r²SCAN gives TlAsO2 [#40] a mass per unit volume of 6.11 g/cm^3, an E_hull (compound itself excluded from the hull) of 62 meV atom⁻¹ and an energy of cohesion of 3.75 eV/atom.